ordered Sr0.5Ca0.5O (P4/mmm), pressure: 2 GPa
functional: HSE06+BSE
index of refraction at 589 nm (excitons included): 2.041

BaLa3Pd (Pm-3m), in the BaSr3Pd lattice
functional: DFT (LDA)
N(E) within ~0.2 eV of EF: 2.415 states/eV per atom

BaCaPH (P63mc)
functional: TASK
conduction-band effective mass: 1.11 m₀

ordered Sn0.5Ge0.25Si0.25 (Fmm2), biaxially strained by -1.5% in the (100) plane
functional: DFT (LDA)
N(E) within ~0.2 eV of EF: 0.124 states/eV per atom

HfV3 (Fm-3m)
functional: DFT-r2SCAN
softest optical mode frequency at q = 0 (negative if unstable): 101.1 1/cm

MgGaAlSe2Te2 (C2)
functional: DFT-r2SCAN
remark: doubtful
directional harmonic mean hole mass ⟨1/mh*⟩⁻¹: 0.427 m₀

KMgCuS2 (P2/c), at 3 GPa
functional: HISS
remark: without LO-TO splitting
highest Γ-point phonon frequency: 432 1/cm

CaAlSbO (P6_3mc)
functional: DFT-PBEsol
softest optical mode frequency at q = 0 (negative if unstable): 55.95 1/cm

Sc4GeO8 (C2/m)
functional: DFT-r2SCAN
remark: doubtful: two programs disagree under PBEsol
a-axis lattice constant: 12.18 Å

Ca3BiBrCl2 (P4/mmm)
functional: DFT-PBEsol
stiffness matrix element C13: 10.02 GPa
stiffness matrix element C33: 81.03 GPa
stiffness matrix element C44: 14.62 GPa
VRH Poisson's ratio: 0.239
isotropic aggregate VP: 4.033 km s⁻¹
shear sound speed (polycrystalline): 2.363 km s⁻¹

LaAuSn (P6_3/mmc)
functional: r2SCAN+rVV10
N(E) within ~0.2 eV of EF: 0.423 states/eV per atom

La3Y3InGa2Ge3 (C2), biaxially strained by -1.5% in the (001) plane
functional: DFT-PBEsol
softest optical mode frequency at q = 0 (negative if unstable): 64.17 1/cm